DFT (PBE) run on B4P3N in P-43m, No. 215 finished: hole eff. mass (directional harmonic avg.) = 0.279 m0, Hill-averaged shear modulus GH = 182.2 GPa, aggregate Young's modulus Y (VRH) = 412.2 GPa, maximum zone-centre phonon frequency ω_max of the modelled cell = 861.8 cm⁻¹, ΔE_mix vs. F-43m BP and F-43m BN = 342.1 meV/atom, Poisson's ratio from the Hill-averaged bulk and shear moduli = 0.132
DFT (r2SCAN) run on rock-salt CaS in Fm-3m, No. 225 finished: hole eff. mass (directional harmonic avg.) = 0.524 m0
DFT (LDA) run on wurtzite ZnTe in P63mc, at 3 GPa finished: hole eff. mass (directional harmonic avg.) = 0.243 m0; vs experiment: ZnTe (zinc blende, F-43m) at ambient pressure: hole mass 0.6 m_e (single value)
DFT (LDA) run on GaAl2N3 in I4/mmm, No. 139 finished: hole eff. mass (directional harmonic avg.) = 0.732 m0
DFT (r2SCAN) run on ordered Mg0.5Zn0.5Se in R-3m, No. 166, sheared by +1.12% between the [11-20] and [0001] axes (remark: doubtful) finished: hole eff. mass (directional harmonic avg.) = 0.583 m0
DFT (r2SCAN) run on hexagonal La2O2S in P-3m1, +0.8% biaxial strain in the (0001) plane finished: hole eff. mass (directional harmonic avg.) = 1.693 m0, strain energy = 1.321 meV/atom, mean biaxial stress (tension positive) = 1.427 GPa
SCAN run on BaS3 in P-42_1m, No. 113 finished: hole eff. mass (directional harmonic avg.) = 0.957 m0
DFT (PBEsol) run on delafossite CuScO2 in R-3m, No. 166 (remark: doubtful) finished: hole eff. mass (directional harmonic avg.) = 0.901 m0
DFT (PBE) run on B3 ZnO, biaxially strained by -1% in the (001) plane finished: hole eff. mass (directional harmonic avg.) = 0.382 m0; vs experiment: unstrained ZnO (wurtzite, P63mc): hole mass 0.59 m_e (single value)
DFT (PBE) run on HgZnS2 in P3m1 finished: hole eff. mass (directional harmonic avg.) = 0.171 m0
mBJ run on beta-cristobalite SiO2 in I-42d, No. 122 (remark: doubtful) finished: hole eff. mass (directional harmonic avg.) = 3.849 m0
DFT (LDA) run on akimotoite (MgSiO3) in R-3 (remark: doubtful) finished: hole eff. mass (directional harmonic avg.) = 2.169 m0